DFT results

Rb4SSe [R-3m], Ba substituting for Rb (10-fold site), 1 in 16
functional: DFT (r2SCAN)
unit-cell edge length a: 5.617 Å
c lattice constant: 27.48 Å
average distance from the impurity site to the 10 nearest atoms: 3.708 Å
lattice volume change on a per-atom basis: 1.187 %

Zr3Sn [Pm-3m]
functional: DFT (r2SCAN)
unit-cell edge length a: 4.467 Å
mass per unit volume: 7.311 g/cm3
average nearest-neighbour interatomic distance: 3.158 Å
shortest interatomic distance d_min: 3.158 Å